| Crystal | System | Functional | Remark | Result |
|---|---|---|---|---|
| bare NiAl(110) | ordered monolayer of the phosphonic acid C6H7O3P (R-PO(OH)2 → RPO3H* + ½ H2, R = phenyl) | BEEF-vdW on rev-vdW-DF2 geometries | this kind of calculation missed its lab check | surface coverage giving the lowest energy per molecule, out of 3.46 and 4.33 3.46 molecules/nm² |
| zincblende AlP | Mg in an interstitial position, charge +2, no free-carrier scattering, 1e20 defects/cm³ | HSE06 (partly with r²SCAN force constants) + T-matrix and Boltzmann transport | the same calculation in r2SCAN missed its lab check on dopants that give free carriers; the defect's scattering is probably a little low | average phonon-defect scattering rate at 1 THz 0.063 ns⁻¹; average phonon-defect scattering rate at 1.5 THz 0.39 ns⁻¹; average phonon-defect scattering rate at 2 THz 1.5 ns⁻¹; average phonon-defect scattering rate at 3 THz 14 ns⁻¹; average phonon-defect scattering rate at 4 THz 69 ns⁻¹; average phonon-defect scattering rate at 6 THz 150 ns⁻¹ |
| low-density amorphous InGaZnO4 (5.53 g/cm³) | Ga atom (bonded to 4 O; 3.93 Å from the defect) at an O vacancy with one H 3.2 Å away (charge -1; as H on metal; the missing O was bonded to 3 In and 1 Ga; the metals nearest to the vacant site are Zn at 1.4 Å, In at 1.8 Å, In at 2.3 Å, Ga at 3.0 Å and Ga at 3.5 Å) | r2SCAN | such values missed their lab check; a learned potential made the glass; metals trap two of the electrons, and in HSE06 such forms are almost never as stable as charge +1; includes a lasting rearrangement of the glass | ⁷¹Ga quadrupole coupling C_Q (eQV_zz/h) 19.1 MHz; ηQ 0.77 |
| unmodified GaN (10-10) surface | ordered monolayer of the phosphonic acid C6H2F5O3P (R-PO(OH)2 → RPO3H* + H*, R = pentafluorophenyl, H* on a surface anion), 2.43 molecules per nm², 2 per cell | r²SCAN+rVV10 on rev-vdW-DF2 geometries | this kind of calculation missed its lab check; such changes were mostly too negative; protons moved, so the layer isn't quite the equation's product | WF shift vs. uncoated substrate (flat-band vacuum-level step) 1.86 eV |